Simulation summary

DFT-r2SCAN predicts that La₆CoRuSn₂ (I4/mmm) has an average La Bader charge of 1.13 e, an average Co Bader charge of -1.34 e, an average Ru Bader charge of -1.48 e and an average Sn Bader charge of -1.98 e.
DFT-r2SCAN predicts that FrPaB2O6 (Pmn21) has a 2p orbital population per O atom (occupied states) of 4.8 and a normalized first moment of the occupied O 2p projected density of states about the VBM of -2.40 eV.
DFT-r2SCAN predicts that MgAu3Zn2 (P4/mmm) has a reflectance dip wavelength of 660 nm and a reflectance at the dip of 71 %.
DFT-r2SCAN gives Mg₅Pd (P6̄2m) a Re εr at 633 nm wavelength of -23 and an ε″(633 nm) of 25.
r²SCAN+rVV10 shifted to the HSE06 gap predicts that C₄H₆ClN₃O₅ (Pca2₁) has a RI at 589 nm (along a) of 1.85, a refractive index along the b axis at 589 nm of 1.68 and a refractive index at 589 nm for light polarized along c of 1.67.
DFT-r2SCAN gives PdPtF₆ (R3̄) an average Pd Bader charge of 1.40 e, an average Pt Bader charge of 2.04 e and an average F Bader charge of -0.57 e.
r²SCAN+rVV10 shifted to the HSE06 gap gives CaBiInCl₆ (P3̄1c) a refractive index at 589 nm (E ⊥ c) of 2.03 and a refractive index at 589 nm for light polarized along c of 2.02.
DFT-r2SCAN predicts that La₄CoZn₃ (P4/mmm) has a CIE L* of 81, a CIE a* of -3, a b* (CIELAB color) of -1 and a C* of 3.
DFT-r2SCAN gives CsPuF₅ (C2/c) a minimum plutonium–fluorine bond distance d_min of 2.10 angstrom and a minimum cesium–fluorine bond distance d_min of 2.95 angstrom.
r²SCAN+rVV10 gives InSBr (P21/c) an average In Bader charge of 1.43 e, an average S Bader charge of -0.85 e and an average Br Bader charge of -0.58 e.
DFT-r2SCAN predicts that YAlB₄ (Pbam) has a NN B–B separation of 1.72 angstrom, a minimum aluminum–boron bond distance d_min of 2.29 angstrom and a minimum yttrium–boron bond distance d_min of 2.64 angstrom.
r²SCAN+U predicts that CrF₃ (P4/mbm) has an elastic stiffness C11 of 113 GPa, an elastic stiffness C12 of 61.5 GPa, an elastic stiffness C13 of 11.9 GPa, an elastic stiffness C33 of 336 GPa, an elastic stiffness C44 of 28.9 GPa and an elastic stiffness C66 of 130 GPa.